Calculated properties

* TbCd (Pm-3m): r²SCAN formation energy from the elements -0.39 eV/atom
* Ti3Ir2Si3 (Cmcm): r²SCAN formation energy from the elements -0.92 eV/atom
* ScZnAl intermetallic (P6_3/mmc): r²SCAN formation energy from the elements -0.47 eV/atom
* tantalum nickel phosphide TaNi2P2 (P-3m1): r²SCAN formation energy from the elements -0.69 eV/atom
* CaNi2Sn3 intermetallic (C2/m): r²SCAN formation energy from the elements -0.29 eV/atom
* rubidium lithium manganese chloride Rb2LiMnCl5 (Cmc2_1): r2SCAN+U+rVV10 formation energy from the elements -1.98 eV/atom
* potassium vanadium bromide KV2Br8 (C2/m): r2SCAN+U+rVV10 formation energy from the elements -1.02 eV/atom
* ScMgNi2 intermetallic (P4/mmm): r²SCAN formation energy from the elements -0.29 eV/atom
* NpI2Br2 (P2/m): r2SCAN+rVV10 formation energy from the elements -1.33 eV/atom
* AgGa4 intermetallic (Cmcm): r²SCAN formation energy from the elements 0.06 eV/atom
* MnPd8Ge2 (C2/m): r²SCAN formation energy from the elements -0.40 eV/atom
* MoCoZn (I4mm): r²SCAN formation energy from the elements 0.05 eV/atom
* C6H8N4O6S2 (C2/c): r2SCAN+rVV10 formation energy from the elements -0.48 eV/atom
* ThAl3 intermetallic (P6_3/mmc): r²SCAN formation energy from the elements -0.43 eV/atom [experimental value: formation enthalpy = -26.7 kcal/mol (298 K)]
* thallium cerium molybdenum oxide TlCeMo2O8 (P-3m1): r2SCAN+U formation energy from the elements -2.30 eV/atom
* Ti6MoFe5 (Immm): r²SCAN formation energy from the elements -0.16 eV/atom
* Sr2CaSn5 (Cmcm): r²SCAN formation energy from the elements -0.60 eV/atom
* calcium magnesium nitride Ca8MgN4 (I4/m): r²SCAN formation energy from the elements -0.78 eV/atom
* cobalt zirconium sulfide CoZr3S6 (R-3): r²SCAN formation energy from the elements -1.59 eV/atom
* Pu2Br2Cl3 (C2/m): r2SCAN+rVV10 formation energy from the elements -2.29 eV/atom
* Ni5GaB (P4/mmm): r²SCAN formation energy from the elements -0.23 eV/atom
* C13H16AgClN2 (P-1): r2SCAN+rVV10 formation energy from the elements -0.09 eV/atom
* EuK3Si2O7 (P6_3/mmc): r²SCAN formation energy from the elements -2.78 eV/atom
* barium tungsten oxide BaW2O6 (C2/m): r2SCAN+U formation energy from the elements -2.47 eV/atom